Within transition-state theory on optB88-vdW//r²SCAN+rVV10 (no better than guessing on published processes), the initial uptake of bis(ethylcyclopentadienyl)ruthenium after the inhibitor aniline (100 Pa; a full layer wherever it stays) on clean Ru(0001) vs. amorphous Al₂O₃ with 7.2 OH/nm² (precursor gas at 10 Pa) (remark: r2SCAN+rVV10 missed its lab check on sticking probabilities; first steps on ideal surfaces, not a film's selectivity; one patch of a glass that a learned potential made; the limits are for a further step that takes 1 s or no time; the slab has a lower form; this approach missed its lab check on selectivity; uptake on Ru(0001) may be too high) is found to have a lower bound on the orders of magnitude by which uptake is faster on Ru(0001) than on Al₂O₃ at 150 °C of 0.0 and an upper limit of the log10 uptake-rate ratio Ru(0001)/Al₂O₃ at 150 °C of 14.1.